Simulation summary

With SOGGA, we obtain for the strontium cadmium fluoride SrCd$_{2}$F$_{6}$ (space group P$\bar{3}$1m) an electron effective mass of 0.55 m_e.